Q: What does rev-vdW-DF2 give for an ordered monolayer of the phosphonic acid C11H23O3P (R-PO(OH)2 → RPO3H* + ½ H2, R = undec-10-enyl) on bare Rh(111) (4.6 molecules per nm², 2 per cell) (remark: this kind of calculation missed its lab check; such changes were mostly too negative)?
A: The change in work function after coating (Δφ) is -1.54 eV.

Q: What does rev-vdW-DF2 give for an ordered monolayer of the thiol C12H10S (R-SH → RS* + H*, R = biphenyl-4-yl, H* on a surface anion) on unfunctionalized AlN(10-10) (4.32 molecules per nm², 2 per cell) (remark: this kind of calculation missed its lab check; such changes were mostly too negative)?
A: The work function change upon coating (vacuum level shift, no band bending) is -0.65 eV.

Task: estimate the optB88-vdW on rev-vdW-DF2 geometries result for an ordered monolayer of the sulfonic acid C8H18O3S (R-SO3H → RSO3* + H*, R = octyl, H* on a surface anion) on uncoated beta-Ga2O3(010) (2.91 molecules per nm², 2 per cell) (remark: this kind of calculation missed its lab check; such changes were mostly too negative).
Answer: work function change upon coating (vacuum level shift, no band bending) -0.48 eV

Task: estimate the rev-vdW-DF2 result for an ordered monolayer of the carboxylic acid C8H8O2 (R-COOH → RCOO* + ½ H2, R = benzyl) on bare Pt(111) (4.28 molecules per nm², 2 per cell) (remark: this kind of calculation missed its lab check; such changes were mostly too negative).
Answer: change in work function after coating (Δφ) -1.75 eV

Task: estimate the rev-vdW-DF2 result for an ordered monolayer of the amine C8H19N (R-NH2 → RNH2*, R = octyl) on bare wurtzite ZnO(10-10) (4.47 molecules per nm², 3 per cell) (remark: this kind of calculation missed its lab check; such changes were mostly too negative).
Answer: work function change upon coating (vacuum level shift, no band bending) -2.60 eV

Q: What does r2SCAN+rVV10 on rev-vdW-DF2 geometries give for an ordered monolayer of the carboxylic acid C7H5F9O2 (R-COOH → RCOO* + H*, R = 1H,1H,2H,2H-perfluorohexyl, H* on a surface anion) on clean rutile TiO2(110) slab (2.61 molecules per nm², 1 per cell) (remark: this kind of calculation missed its lab check; sensitive to the slab's thickness; such changes were mostly too negative)?
A: The work function change upon coating (vacuum level shift, no band bending) is -0.26 eV.

Q: What does BEEF-vdW on rev-vdW-DF2 geometries give for an ordered monolayer of the thiol C11H22S (R-SH → RS* + ½ H2, R = undec-10-enyl) on bare (100)-oriented copper surface (3.94 molecules per nm², 1 per cell) (remark: this kind of calculation missed its lab check; without the metal adatoms that real thiolates bind; such changes were mostly too negative)?
A: The change in work function after coating (Δφ) is -1.04 eV.

Q: What does optB88-vdW on rev-vdW-DF2 geometries give for an ordered monolayer of the phosphonic acid C4H11O3P (R-PO(OH)2 → RPO3H* + ½ H2, R = butyl) on uncoated beta-Mo2N(001) (3.69 molecules per nm², 2 per cell) (remark: this kind of calculation missed its lab check; r2SCAN+rVV10's magnetism here may be an artefact; such changes were mostly too negative; noisy by about 0.05 eV; protons moved, so the layer isn't quite the equation's product)?
A: The change in work function after coating (Δφ) is -1.06 eV.

Q: What does rev-vdW-DF2 give for an ordered monolayer of the amine C4H11N (R-NH2 → RNH2*, R = butyl) on bare α-Al2O3(1-102) (4.11 molecules per nm², 1 per cell) (remark: this kind of calculation missed its lab check; such changes were mostly too negative)?
A: The work function change upon coating (vacuum level shift, no band bending) is -2.22 eV.

Q: What does r2SCAN+rVV10 on rev-vdW-DF2 geometries give for an ordered monolayer of the thiol C18H38S (R-SH → RS* + H*, R = octadecyl, H* on a surface anion) on bare rutile GeO2(110) (4.2 molecules per nm², 3 per cell) (remark: this kind of calculation missed its lab check; sensitive to the slab's thickness; such changes were mostly too negative; not every molecule is bonded to the surface; protons moved, so the layer isn't quite the equation's product)?
A: The work function change upon coating (vacuum level shift, no band bending) is -1.53 eV.

Task: estimate the rev-vdW-DF2 result for an ordered monolayer of the carboxylic acid C7H6O2 (R-COOH → RCOO* + ½ H2, R = phenyl) on bare (111)-oriented aluminum surface (4.84 molecules per nm², 2 per cell) (remark: this kind of calculation missed its lab check; such changes were mostly too negative; a thicker slab binds a little more weakly).
Answer: change in work function after coating (Δφ) -1.66 eV

Task: estimate the rev-vdW-DF2 result for an ordered monolayer of the carboxylic acid C11H5F17O2 (R-COOH → RCOO* + ½ H2, R = 1H,1H,2H,2H-perfluorodecyl) on unfunctionalized NiAl(110) (2.89 molecules per nm², 1 per cell) (remark: this kind of calculation missed its lab check; such changes were mostly too negative).
Answer: change in work function after coating (Δφ) 0.14 eV

Q: What does rev-vdW-DF2 give for an ordered monolayer of the carboxylic acid C19H38O2 (R-COOH → RCOO* + H*, R = octadecyl, H* on a surface anion) on bare tetragonal SrTiO3(001), TiO2-ended (3.3 molecules per nm², 1 per cell) (remark: this kind of calculation missed its lab check; such changes were mostly too negative)?
A: The work function change upon coating (vacuum level shift, no band bending) is -0.95 eV.

Q: What does r2SCAN+rVV10 on rev-vdW-DF2 geometries give for an ordered monolayer of the carboxylic acid C7H6O2 (R-COOH → RCOO* + ½ H2, R = phenyl) on unfunctionalized TiC(100) (3.57 molecules per nm², 1 per cell) (remark: this kind of calculation missed its lab check; such changes were mostly too negative)?
A: The change in work function after coating (Δφ) is -0.76 eV.

Task: estimate the BEEF-vdW on rev-vdW-DF2 geometries result for an ordered monolayer of the thiol C8H18S (R-SH → RS* + H*, R = octyl, H* on a surface anion) on unfunctionalized MgO(100) (3.79 molecules per nm², 1 per cell) (remark: this kind of calculation missed its lab check; such changes were mostly too negative; protons moved, so the layer isn't quite the equation's product).
Answer: work function change upon coating (vacuum level shift, no band bending) -0.96 eV

Q: What does rev-vdW-DF2 give for an ordered monolayer of the amine C6H7N (R-NH2 → RNH2*, R = phenyl) on bare RuO2(110) (5.1 molecules per nm², 2 per cell) (remark: this kind of calculation missed its lab check; r2SCAN+rVV10's magnetism here may be an artefact; such changes were mostly too negative; without spin, though the layer may be magnetic)?
A: The change in work function after coating (Δφ) is -2.19 eV.

Q: What does BEEF-vdW on rev-vdW-DF2 geometries give for an ordered monolayer of the phosphonic acid C6H7O3P (R-PO(OH)2 → RPO3* + H2, R = phenyl) on bare (111)-oriented silver surface (3.47 molecules per nm², 1 per cell) (remark: this kind of calculation missed its lab check; such changes were mostly too negative)?
A: The change in work function after coating (Δφ) is 0.26 eV.

Q: What does optB88-vdW on rev-vdW-DF2 geometries give for an ordered monolayer of the carboxylic acid C9H18O2 (R-COOH → RCOO* + ½ H2, R = octyl) on bare (0001)-oriented titanium surface (4.49 molecules per nm², 1 per cell) (remark: this kind of calculation missed its lab check; r2SCAN+rVV10's magnetism here may be an artefact; such changes were mostly too negative; noisy by about 0.05 eV; a carboxylate has bent over, and binds through its carbon too; without spin, though the layer may be magnetic)?
A: The change in work function after coating (Δφ) is -1.38 eV.

Task: estimate the BEEF-vdW on rev-vdW-DF2 geometries result for an ordered monolayer of the phosphonic acid C18H39O3P (R-PO(OH)2 → RPO3H* + H*, R = octadecyl, H* on a surface anion) on bare monoclinic ZrO2(001) (3.73 molecules per nm², 1 per cell) (remark: this kind of calculation missed its lab check; such changes were mostly too negative; the surface may rebuild to a lower form; includes a rearrangement of the surface).
Answer: work function change upon coating (vacuum level shift, no band bending) -1.21 eV

Q: What does rev-vdW-DF2 give for an ordered monolayer of the alcohol C12H26O (R-OH → RO* + ½ H2, R = dodecyl) on bare (0001)-oriented cobalt surface (3.81 molecules per nm², 1 per cell) (remark: this kind of calculation missed its lab check; such changes were mostly too negative)?
A: The change in work function after coating (Δφ) is -1.83 eV.

Q: What does optB88-vdW on rev-vdW-DF2 geometries give for an ordered monolayer of the phosphonic acid C18H39O3P (R-PO(OH)2 → RPO3H* + ½ H2, R = octadecyl) on bare RuAl(110) (3.19 molecules per nm², 2 per cell) (remark: this kind of calculation missed its lab check; r2SCAN+rVV10's magnetism here may be an artefact; such changes were mostly too negative; noisy by about 0.05 eV)?
A: The change in work function after coating (Δφ) is -1.52 eV.

Task: estimate the rev-vdW-DF2 result for an ordered monolayer of the alcohol C8H18O (R-OH → RO* + H*, R = octyl, H* on a surface anion) on pristine (0001) surface of hexagonal La2O3 (3.74 molecules per nm², 2 per cell) (remark: this kind of calculation missed its lab check; such changes were mostly too negative; includes a rearrangement of the surface).
Answer: work function change upon coating (vacuum level shift, no band bending) -1.32 eV

Q: What does optB88-vdW on rev-vdW-DF2 geometries give for an ordered monolayer of C6H6O (R-OH → RO* + H*, R = phenyl, H* on a surface anion) on bare monoclinic WO3(001) (1.84 molecules per nm², 1 per cell) (remark: this kind of calculation missed its lab check; such changes were mostly too negative; protons moved, so the layer isn't quite the equation's product)?
A: The work function change upon coating (vacuum level shift, no band bending) is -0.96 eV.

Q: What does rev-vdW-DF2 give for an ordered monolayer of the amine C8H19N (R-NH2 → RNH2*, R = octyl) on bare Nb(110) (3.72 molecules per nm², 2 per cell) (remark: this kind of calculation missed its lab check; such changes were mostly too negative)?
A: The change in work function after coating (Δφ) is -2.34 eV.

Q: What does rev-vdW-DF2 give for an ordered monolayer of the alcohol C10H5F17O (R-OH → RO* + H*, R = 1H,1H,2H,2H-perfluorodecyl, H* on a surface anion) on unfunctionalized GaN(10-10) (2.03 molecules per nm², 1 per cell) (remark: this kind of calculation missed its lab check; such changes were mostly too negative)?
A: The work function change upon coating (vacuum level shift, no band bending) is 0.02 eV.

Task: estimate the r2SCAN+rVV10 on rev-vdW-DF2 geometries result for an ordered monolayer of the phosphonic acid C6H7O3P (R-PO(OH)2 → RPO3H* + ½ H2, R = phenyl) on bare (111)-oriented iridium surface (3.93 molecules per nm², 2 per cell) (remark: this kind of calculation missed its lab check; such changes were mostly too negative).
Answer: change in work function after coating (Δφ) -2.15 eV

Q: What does BEEF-vdW on rev-vdW-DF2 geometries give for an ordered monolayer of the phosphonic acid C12H27O3P (R-PO(OH)2 → RPO3H* + ½ H2, R = dodecyl) on bare (111)-oriented palladium surface (5.09 molecules per nm², 1 per cell) (remark: this kind of calculation missed its lab check; r2SCAN+rVV10's magnetism here may be an artefact; such changes were mostly too negative)?
A: The change in work function after coating (Δφ) is -1.45 eV.

Task: estimate the r2SCAN+rVV10 on rev-vdW-DF2 geometries result for an ordered monolayer of the carboxylic acid C12H25NO2 (R-COOH → RCOO* + ½ H2, R = 11-aminoundecyl) on bare (111)-oriented gold surface (4.58 molecules per nm², 1 per cell) (remark: this kind of calculation missed its lab check; such changes were mostly too negative; without the herringbone reconstruction).
Answer: change in work function after coating (Δφ) -0.73 eV

Q: What does BEEF-vdW on rev-vdW-DF2 geometries give for an ordered monolayer of the silanetriol C6H3F5O3Si (O-H* + R-Si(OH)3 → O-Si(OH)2R* + H2O, R = pentafluorophenyl) on 4H-SiC(0001) with one OH on every top-layer Si atom (3.49 molecules per nm², 2 per cell) (remark: this kind of calculation missed its lab check; on the hexagonally stacked one of this polytype's two terraces; such changes were mostly too negative; the silanes aren't cross-linked; the uncoated slab has two close forms, which differ in work function)?
A: The work function change upon coating (vacuum level shift, no band bending) is 1.30 eV.

Task: estimate the BEEF-vdW on rev-vdW-DF2 geometries result for an ordered monolayer of the phosphonic acid C11H26NO3P (R-PO(OH)2 → RPO3H* + H*, R = 11-aminoundecyl, H* on a surface anion) on clean rutile SnO2(110) slab (2.33 molecules per nm², 1 per cell) (remark: this kind of calculation missed its lab check; sensitive to the slab's thickness; such changes were mostly too negative; protons moved, so the layer isn't quite the equation's product; may be far off, as the layer closes the slab's gap).
Answer: work function change upon coating (vacuum level shift, no band bending) -1.25 eV

Q: What does BEEF-vdW on rev-vdW-DF2 geometries give for an ordered monolayer of the thiol C10H5F17S (R-SH → RS* + ½ H2, R = 1H,1H,2H,2H-perfluorodecyl) on bare Ni(111) (3.21 molecules per nm², 1 per cell) (remark: this kind of calculation missed its lab check; such changes were mostly too negative)?
A: The change in work function after coating (Δφ) is 0.12 eV.

Task: estimate the r2SCAN+rVV10 on rev-vdW-DF2 geometries result for an ordered monolayer of the phosphonic acid C4H11O3P (R-PO(OH)2 → RPO3H* + ½ H2, R = butyl) on bare (10-10)-oriented ruthenium surface (4.36 molecules per nm², 1 per cell) (remark: this kind of calculation missed its lab check; such changes were mostly too negative).
Answer: change in work function after coating (Δφ) -1.48 eV